{"formula": "Mg6MnVO8", "sg": "P4/mmm, no. 123", "case": "at 300 K", "xc": "r2SCAN+U", "κph [W/m·K]": 27, "kL (no isotope scattering) [W/m·K]": 28, "lattice thermal conductivity at a grain size of 100 nm [W/m·K]": 13, "thermal diffusivity due to phonons [mm²/s]": 8.1, "volumetric specific heat at constant volume [MJ/(m³ K)]": 3.28, "heat-capacity-weighted anharmonic phonon linewidth as a percentage of frequency": 1.0}
{"formula": "CdAl4Sb4S", "sg": "R3m, no. 160", "xc": "r2SCAN+rVV10", "phonon cutoff frequency [cm^-1]": 456, "highest LO phonon frequency at Γ [cm^-1]": 456, "first moment of the normalized phonon density of states [cm^-1]": 195, "TD derived from the average phonon frequency [K]": 375, "max. phononic bandgap width [cm^-1]": 64, "zero-point vibrational energy [meV per atom]": 36.3}
{"formula": "La5Pb3P", "sg": "P6_3/mcm, no. 193", "case": "conduction electrons", "xc": "r2SCAN with spin–orbit coupling", "remark": "The undoped crystal's own electrons and holes change the coefficient by 10 μV/K or more up to 10²⁰ per cm³ at 300 K, up to 10²¹ at 600 K and up to 10²¹ at 900 K, and the second set's often at heavier doping and lower temperature too. Those values hang on the gap, and on giving electrons and holes the same relaxation time. r2SCAN can close a real gap. HSE06 gives these bands no gap", "S (600 K, doping 1e+18 cm⁻³) [μV/K]": -32, "S (600 K, doping 1e+19 cm⁻³) [μV/K]": -34, "S (600 K, doping 1e+20 cm⁻³) [μV/K]": -53, "S (600 K, doping 1e+21 cm⁻³) [μV/K]": -82}
{"formula": "NASICON-type SrZr4(PO4)6", "xc": "hybrid DFT (HSE06)", "optical permittivity ε_opt": 2.74, "n": 1.66, "Δn": 0.011, "reflectance R (hν < Eg)": 0.061, "clamped-ion polarisability [Å³ per formula unit]": 45.4}
{"formula": "Ba6TeSe5", "sg": "C2/m, no. 12", "xc": "r2SCAN+rVV10", "remark": "without LO-TO splitting", "highest phonon wavenumber at q = 0 (without LO–TO splitting) [cm^-1]": 136}
{"formula": "HfV2O6", "sg": "Cm, no. 8", "xc": "r2SCAN+U and HSE06", "longitudinal piezoelectric e constant maximised over direction [C/m²]": 1.65, "effective d33 along the optimum direction [pC/N]": 9.8, "highest shear-mode piezoelectric charge coefficient [pC/N]": 15.1, "magnitude of the piezoelectric charge constant under hydrostatic pressure [pC/N]": 4.7, "largest longitudinal open-circuit electric field per unit uniaxial stress [mV m/N]": 35.3, "max. thickness-mode k² [%]": 3.8}
{"formula": "Ni2Si", "sg": "Pmmn, no. 59", "xc": "DFT (r2SCAN)", "ħω_ph at 50% of cumulative ρ(77 K) [meV]": 16}
{"formula": "TaRu3", "sg": "P-6m2, no. 187", "xc": "DFT (r2SCAN)", "bulk resistivity at room temperature [uOhm cm]": 23.0}
{"formula": "Bi2MnSnO6", "sg": "R3, no. 146", "xc": "r2SCAN+U", "spontaneous polarization Ps [μC cm⁻²]": 103, "ferroelectric switching barrier (upper bound) [meV per atom]": 133, "polar well depth ΔE per atom (upper bound) [meV per atom]": 22.1, "upper bound on the theoretical polarization switching field [MV/cm]": 52.7, "energy of the nonpolar reference structure relative to the polar phase [meV per atom]": 22.1}
{"formula": "ZnAu2F8", "sg": "P2_1/c, no. 14", "case": "at 300 K", "xc": "DFT (r2SCAN)", "median group velocity vg of the heat carriers in the direction of maximum thermal conductivity [km/s]": 1.2, "τ_median of heat carriers along the axis of largest κ [ps]": 6.0}
{"formula": "RbAuBr4", "sg": "P2_1/c, no. 14", "xc": "r2SCAN+rVV10", "rms atomic displacement of rubidium per Cartesian direction at 0 K [Å]": 0.060, "rms atomic displacement of gold per Cartesian direction at 0 K [Å]": 0.040, "rms atomic displacement of bromine per Cartesian direction at 0 K [Å]": 0.056}
{"formula": "BaAg2GeSeS3", "sg": "P1", "case": "holes", "xc": "HSE06 with spin–orbit coupling", "S (300 K, doping 1e+18 cm⁻³) [μV/K]": 388, "S (300 K, doping 1e+19 cm⁻³) [μV/K]": 199, "S (300 K, doping 1e+20 cm⁻³) [μV/K]": 63}
{"formula": "Y2VO4(PO4)", "sg": "I-4m2", "case": "at 600 K", "xc": "DFT (r2SCAN)", "ω at 50% κph accumulation [cm^-1]": 80, "ω at 90% κph accumulation [cm^-1]": 194}
{"formula": "Mg2GeO4", "sg": "Imma", "case": "at 600 K", "xc": "DFT (r2SCAN)", "median phonon mean free path for heat conduction [nm]": 35, "median heat-carrier speed [km/s]": 4.6, "median relaxation time of heat-carrying phonons [ps]": 7.0}
{"formula": "Sr2NiSbO6", "sg": "I4/m, no. 87", "case": "at 600 K", "xc": "r2SCAN+U", "cubic anharmonic force as a percentage of the harmonic force at classical thermal displacements": 24, "four-phonon share of heat-carrying phonon scattering in per cent": 18, "coherence contribution to lattice thermal conductivity in percent": 28}
{"formula": "ZrTa2N", "sg": "P4/nmm, no. 129", "xc": "PBEsol with spin–orbit coupling", "critical temperature for superconductivity with Coulomb parameter μ* = 0.10 [K]": 1.7, "critical temperature for superconductivity with Coulomb parameter μ* = 0.16 [K]": 0.49}